Simulation summary

Within PBEsol+SOC, Ti2AgAl3 (space group R-3m) is found to have a near-Fermi-level density of states (DOS, window half-width ≈ 0.4 eV) of 0.888 states/eV per atom, a largest atomic spin magnetic moment of 0.183 μB and a maximum absolute local orbital moment of 0.003 μB.
Cd substituting for Mg in MgRhGa (space group P31m) (1 in 9) was studied in DFT-r2SCAN, where its near-Fermi-level density of states (DOS, window half-width ≈ 0.4 eV) equals 0.360 states/eV per atom.
AuCu5Zn2 (space group Pbam, No. 55) was studied in DFT-r2SCAN, where its near-Fermi-level density of states (DOS, window half-width ≈ 0.4 eV) equals 0.277 states/eV per atom.
Hf4Ni7PdSn4 (space group P-43m, No. 215) was studied in rev-vdW-DF2, where its near-Fermi-level density of states (DOS, window half-width ≈ 0.4 eV) equals 0.538 states/eV per atom.
Within DFT (LDA), Ti2Ag (space group P2/m) is found to have a near-Fermi-level density of states (DOS, window half-width ≈ 0.4 eV) of 1.598 states/eV per atom and a largest atomic spin magnetic moment of 0.009 μB.
Within DFT-HSE06, MgPdNiIn (space group F-43m) is found to have a near-Fermi-level density of states (DOS, window half-width ≈ 0.4 eV) of 0.364 states/eV per atom.
Neutral V_Mo (site 1 of 7) in Ti3Mo13 (space group Amm2, No. 38) (32 atoms per supercell) was studied in DFT-PBEsol, where its near-Fermi-level density of states (DOS, window half-width ≈ 0.4 eV) equals 0.724 states/eV per atom.
Os substituting for Fe (site 3 of 5) in Fe10O11 (space group P-1) (1 in 20) was studied in DFT-r2SCAN (remark: not the ground state), where its near-Fermi-level density of states (DOS, window half-width ≈ 0.4 eV) equals 0.284 states/eV per atom, its spin polarization near E_F equals -99.65 %, its total spin magnetic moment of the cell equals 80 μB and its largest atomic spin magnetic moment equals 3.747 μB.
Within HSE03, HfNi2Si2 (space group I4/mmm, No. 139) is found to have a near-Fermi-level density of states (DOS, window half-width ≈ 0.4 eV) of 0.391 states/eV per atom.
ZrRhNiIn (space group F-43m) was studied in r2SCAN+rVV10, where its near-Fermi-level density of states (DOS, window half-width ≈ 0.4 eV) equals 0.747 states/eV per atom.
Within TM, ordered HfTe1.75S0.25 (space group P3m1, No. 156) is found to have a near-Fermi-level density of states (DOS, window half-width ≈ 0.4 eV) of 0.218 states/eV per atom.
Within r2SCAN+D3(BJ), Br_Se (next to 2 Ta and 1 Zr) in Zr2TaSe6 (space group P-1, No. 2) (1/24 substitution) is found to have a near-Fermi-level density of states (DOS, window half-width ≈ 0.4 eV) of 0.303 states/eV per atom.
Hf_W (site 2 of 2) in Ti3Nb2W2N7 (space group P3m1, No. 156) (x_Hf = 12.5%) was studied in DFT-r2SCAN, where its near-Fermi-level density of states (DOS, window half-width ≈ 0.4 eV) equals 0.386 states/eV per atom.
Within DFT-PBEsol, RbO3 (rubidium ozonide) (space group P21/c, No. 14) is found to have a near-Fermi-level density of states (DOS, window half-width ≈ 0.4 eV) of 0.631 states/eV per atom.
RhAgP2O8 (space group C2/m, No. 12) was studied in DFT-HSE06, where its near-Fermi-level density of states (DOS, window half-width ≈ 0.4 eV) equals 0.009 states/eV per atom and its largest atomic spin magnetic moment equals 0.575 μB.
Within MS0, Nb_Zr (site 1 of 3) in ZrVN2 (space group P3m1, No. 156) (x_Nb = 16.7%) is found to have a near-Fermi-level density of states (DOS, window half-width ≈ 0.4 eV) of 0.551 states/eV per atom.
Zr_Nb in TaNb2Mo5 (space group I4/mmm, No. 139) (1/8 substitution) was studied in DFT-HSE06, where its near-Fermi-level density of states (DOS, window half-width ≈ 0.4 eV) equals 0.502 states/eV per atom.
P_Sb in SrCu2SnSb2 (space group P-3m1, No. 164) (1/8 substitution) was studied in DFT-PBEsol, where its near-Fermi-level density of states (DOS, window half-width ≈ 0.4 eV) equals 0.224 states/eV per atom.
Within vdW-DF2, neutral C_i in SrGaSi (space group I41md, No. 109) (30 atoms per supercell) is found to have a near-Fermi-level density of states (DOS, window half-width ≈ 0.4 eV) of 0.393 states/eV per atom.
Within DFT-PBEsol, LuWO4 (space group P2/c, No. 13) is found to have a near-Fermi-level density of states (DOS, window half-width ≈ 0.4 eV) of 0.430 states/eV per atom.
Within DFT-PBEsol, Cd_Al in β1-Cu3Al (x_Cd = 25%) (remark: doubtful: the k-mesh, or the interpolation on it, may be too coarse) is found to have a near-Fermi-level density of states (DOS, window half-width ≈ 0.4 eV) of 0.298 states/eV per atom.
Si_Ge (9-fold site) in Zr5Ge3 (space group Fmmm, No. 69) (1/12 substitution) was studied in DFT-PBEsol, where its near-Fermi-level density of states (DOS, window half-width ≈ 0.4 eV) equals 0.899 states/eV per atom.
Ta2PdS6 (space group C2/m, No. 12) was studied in DFT (LDA), where its near-Fermi-level density of states (DOS, window half-width ≈ 0.4 eV) equals 0.138 states/eV per atom.
Within DFT-r2SCAN, ZrTiW2Si8 (space group C222) is found to have a near-Fermi-level density of states (DOS, window half-width ≈ 0.4 eV) of 0.288 states/eV per atom.